Simulation summary

With GGA-PBEsol, we obtain for the band of the antisymmetric N-H stretch of hydrogen-bonded NH2 bonded to Si (one mode per cell) at the reacting site after the step N-H* + Si(nPr)(OMe)3 → N-Si(nPr)(OMe)2* + MeOH on (0001) face of beta-Si3N4 carrying 6.0 NH2 sites and 6.0 NH sites per nm² (1.5 nm² supercell) (remark: not checked against measurements; the product may have lower forms; rough, from few k-points) a sum of the two in-plane components of the infrared intensity per cell of 250 km/mol.
Calculations on the band of the symmetric Mo-O stretch of O bonded to Mo (one mode per cell) at the reacting site before the step O-H* + O-MoO2Cl* → (O)2MoO2* + HCl (earlier: MoO2Cl2 binds at O-H and loses Cl as HCl) on amorphous InGaZnO4 with 6.9 OH per nm² (1.2 nm² cell) with GGA-PBEsol (remark: not checked against measurements; one small patch, and a learned potential made the glass) yield an integrated IR absorption intensity per cell, polarised along the surface normal of 37 km/mol.
Calculations on the band of the Hf-O stretch of O bonded to C and Hf (mixed with the Hf-C stretch of CH3 bonded to Hf; one mode per cell) at the reacting site after the step O-H* + Hf(MeCp)2Me(OMe) → O-Hf(MeCp)Me(OMe)* + MeCpH on hydroxylated α-cristobalite SiO2(101) (single silanols, 4.9 OH/nm²) (1.6 nm² supercell) with GGA-PBEsol (remark: not checked against measurements; the product may have lower forms; rough, from few k-points) yield a sum of the two in-plane components of the infrared intensity per cell of 38 km/mol.
Calculations on the band of the wag of SH2 bonded to Zn (mixed with the rock of SH2 bonded to Zn; the higher in wavenumber of 2 such; one mode per cell) at the reacting site before the step S-H* + HfCl4 → S-HfCl3* + HCl on H2S-covered zinc-blende ZnS(110) (one molecule per topmost Zn, degree of dissociation into SH and H equal to 1/3) (1.2 nm² supercell) with r²SCAN+rVV10 (remark: not checked against measurements) yield an integrated IR absorption intensity per cell, polarised along the surface normal of 0.0 km/mol.
With r²SCAN+rVV10, we obtain for the band of the rock of CH3 bonded to three Mo (the higher in wavenumber of 2 such; one mode per cell) at the reacting site after the step GaMe3 → GaMe2* + Me* on clean Mo(110) (1.1 nm² supercell) (remark: not checked against measurements; the product may have lower forms) an integrated IR absorption intensity per cell, polarised along the surface normal of 0.0 km/mol.
With rev-vdW-DF2, we obtain for the band of the Hf-Cl stretch of Cl bonded to Hf (mixed with the motion of the slab's own bonds; 2 modes per cell) at the reacting site before the step HfCl3* → HfCl2* + Cl* (earlier: HfCl4 dissociates at its bond to Cl) on adsorbate-free (0001) surface of the α polymorph of Al2O3 (1.4 nm² supercell) (remark: not checked against measurements; other bonds also changed, which the equation doesn't show; less sure, as it couples to atoms that were held) an integrated IR absorption intensity per cell, polarised along the surface normal of 26 km/mol.
With r²SCAN+rVV10, we obtain for the band of the Al-Cl stretch of Cl bonded to Al (one mode per cell) at the reacting site before the step MoCl4* → MoCl3* + Cl* (earlier: MoCl5 dissociates at its bond to Cl) on clean Al(111) (1.1 nm² supercell) (remark: not checked against measurements) an integrated IR absorption intensity per cell, polarised along the surface normal of 11 km/mol.
With r²SCAN+rVV10, we obtain for the band of the antisymmetric Si-Cl stretch of Cl bonded to Si (one mode per cell) at the reacting site after the step SiH2Cl2(g) → SiHCl2* + H* (at the two atoms of one dimer (bare Si and bare Si)) on clean Si(001)-(2×1) surface (2.4 nm² supercell) (remark: not checked against measurements; the product may have lower forms) an integrated IR absorption intensity per cell, polarised along the surface normal of 0.2 km/mol.
Calculations on the band of the skeletal bend at S bonded to C and three O (the lower in wavenumber of 2 such; 2 modes per cell) at the reacting site after the step OH* + MeSO3H → O3SMe* + H2O on hydroxylated monoclinic HfO2(-111) with terminal and bridging OH densities of 2.3 and 2.3 nm⁻² respectively (1.3 nm² supercell) with r²SCAN+rVV10 (remark: not checked against measurements; the product may have lower forms) yield an integrated IR absorption intensity per cell, polarised along the surface normal of 2.1 km/mol.
With r²SCAN+rVV10, we obtain for the band of the rock of CH3 bonded to Ir (2 modes per cell) at the reacting site before the step Me* → CH2* + H* (earlier: Me is adsorbed alone) on clean Ir(111) (1.0 nm² supercell) (remark: not checked against measurements) an integrated IR absorption intensity per cell, polarised along the surface normal of 0.0 km/mol.
Calculations on the band of the bend of GeH bonded to three Ge (4 modes per cell) at the reacting site before the step GeH3* → GeH* + H2(g) (at two bonded surface atoms (Ge-GeH3 and Ge-H)) on H/Ge(110) (H-capped everywhere but the reacting site) (1.4 nm² supercell) with GGA-PBEsol (remark: not checked against measurements) yield an integrated IR absorption intensity per cell, polarised along the surface normal of 2.0 km/mol.
Calculations on the band of the O-H stretch of weakly hydrogen-bonded OH bonded to three La (the lower in wavenumber of 2 such; one mode per cell) at the reacting site after the step O-H* + HfCl4 → O-HfCl3* + HCl on La2O3(0001) (hexagonal, hydroxylated, 10.0 OH/nm²) (1.2 nm² supercell) with GGA-PBEsol (remark: not checked against measurements; one of several forms of this termination; the product may have lower forms) yield an integrated IR absorption intensity per cell, polarised along the surface normal of 38 km/mol.
With rev-vdW-DF2, we obtain for the band of the in-plane vibration of H bonded to three Ru (mixed with the up-and-down vibration of H bonded to three Ru; the higher in wavenumber of 2 such; 3 modes per cell) at the reacting site before the step SiH2* → SiH* + H* (earlier: SiH4 dissociates at its bond to H, then the fragment gives H to the face) on clean Ru(0001) (1.0 nm² supercell) (remark: not checked against measurements; one H had left the Si atom beforehand, which the equation doesn't show) an integrated IR absorption intensity per cell, polarised along the surface normal of 1.4 km/mol.
Calculations on the band of the O-C stretch of CH3 bonded to O (one mode per cell) at the reacting site before the step OMe* + H* → MeOH (earlier: MeOH dissociates at a bond to H) on clean Rh(111) (1.0 nm² supercell) with rev-vdW-DF2 (remark: not checked against measurements) yield an integrated IR absorption intensity per cell, polarised along the surface normal of 52 km/mol.
With GGA-PBEsol, we obtain for the band of the rock of NH2 bonded to Al (6 modes per cell) at the reacting site before the step N-H* + HfCl4 → N-HfCl3* + HCl on saturated AlN(10-10) with one Al–NH2 bond per topmost Al and one N–H bond per topmost N (0.9 nm² supercell) (remark: not checked against measurements; rough, from few k-points) a sum of the two in-plane components of the infrared intensity per cell of 240 km/mol.
With rev-vdW-DF2, we obtain for the band of the Ge-H stretch of GeH bonded to three Si (one mode per cell) at the reacting site before the step Si-H* + Hf(NEtMe)4 → Si-Hf(NEtMe)3* + HNEtMe on Si0.5Ge0.5(100)-(2×1), with one H on each dimer atom (1.2 nm² cell) (remark: not checked against measurements; one random arrangement of the alloy) an integrated IR absorption intensity per cell, polarised along the surface normal of 31 km/mol.